Calculated properties

compound  symmetry  system  theory  remark  electron effective mass m* [m_e]
B5AlN4P2  R3, #146  under biaxial strain of +1% in the (0001) plane, other dimensions fixed  AM05  -  0.76
C14H14N4O4  P-1, #2  +3% isotropic strain within the (100) plane  rVV10  doubtful  5.35
FeN3O3Br  P63mc  -  DFT-LDA  doubtful  4.58
SnBa2Te3  C2/c, #15  at p = 4.5 GPa  GGA-PBEsol  doubtful  0.45